Simulation summary

| Crystal | Space group | Case | Method | Remark | Result |
|---|---|---|---|---|---|
| the reaction Ir(CH2CHCHCH2)(Cp)* → Ir(Cp)* + CH2CHCHCH2* on Ir(211) precovered with 1.6 (Cp) per nm² | - | 1.82 nm² cell | harmonic transition-state theory on RPBE//rev-vdW-DF2 | the barrier may be too high, as the path starts above the reactants' lowest state; may be too fast, as any rise to the separated fragments isn't counted | log10(k1/s⁻¹), forward step, T = 200 °C 2.9; log10(k1/s⁻¹), forward step, T = 300 °C 4.6; log10(k1/s⁻¹), forward step, T = 400 °C 5.8; log10 of the unblocked reaction probability per gas-surface encounter at 300 °C (no blocking by the layer) -1.0 |
| Mg on Ga's site near the interface of amorphous Al2O3 on amorphous InGaZnO4 | - | 0.2 Å into the amorphous InGaZnO4 from interface 2, at a site bonded to 5 O | HISS | one site in one model; involves a charge at which the stack's own anions bond to each other; the same calculation in HSE06 missed its lab check | defect level (+1/-1) above EV of a-InGaZnO4 2.32 eV |
| bare W(110) | - | band of the antisymmetric C-H stretch of CH3 bonded to N (mixed with the C-H stretch of CH3 bonded to Si and W; 2 modes per cell) at the reacting site after the step SiMe3(NMe2) → SiMe3* + NMe2*, 1.1 nm² cell | PBEsol | not checked against measurements; the product may have lower forms | per-cell infrared absorption intensity for light polarized normal to the surface 3.4 km/mol |
| unsupported 12-cation-layer (011) slab cleaved from ferroelectric o-Hf0.5Zr0.5O2 (Pca21) | - | polarization along the c axis, alternating Hf/Zr layers, bare surfaces | one-shot HSE06 on r2SCAN+rVV10 orbitals and geometries | not checked against measurements; includes the effect of the field from its faces' net charge; it may have no barrier to the lower form; only metastable | surface excess energy per unit area relative to the parent crystal, averaged over both sides 1.852 J/m²; total energy relative to the bulk m-phase (P21/c) 427.2 meV per cation |
| [RuBr(H2O)5]+ (solvent: water) | - | octahedral, S = 0 | B3LYP-D4/C-PCM with 12 explicit outer waters | - | ⟨d(Ru–Br)⟩ 2.599 Å; average Ru–OH₂ bond length 2.158 Å; number of solute–outer water hydrogen bonds with the solute as donor 10; number of hydrogen bonds accepted from outer-sphere water molecules 7 |
| wurtzite GaN | P63mc | Ca on Ga's site next to Mg on Ga's site, in its lowest form at each charge | r²SCAN | not checked against measurements | trace of the relaxation volume tensor for q = -1, EF at the VBM 13.6 Å³; V_rel (q = -1, EF = CBM) 7.9 Å³; strain derivative of the defect formation energy, dE_f/dε, for biaxial tension in the (001) plane, q = -1, EF at the VBM -291 meV/%; first derivative of the defect formation energy with respect to tensile strain, [100] uniaxial stress, q = -1, Fermi level pinned at the top of the valence band -98 meV/% |
| gaseous TiCpClF2 | - | - | ωB97X-D3(BJ) | - | μ 4.34 D |
| SiO2 on fully relaxed (001) Si0.25Ge0.75 | - | O atom (bonded to 2 Si at 1.62 to 1.68 Å with an angle of 161°; 3.4 Å from the defect's centre; 1.8 Å into the amorphous SiO2 from the interface) at a Ge dangling bond (backed by two Ge and one Si) (charge -1; 0.1 Å into the Si0.25Ge0.75 from the interface) in a stack | r2SCAN ΔSCF on HSE06 geometries | atoms' shifts narrowly missed their lab check; one small model of the interface; the alloy is an ordered stand-in | O 1s core-level shift with respect to the mean binding energy in the interior of a-SiO2 without the defect -1.19 eV |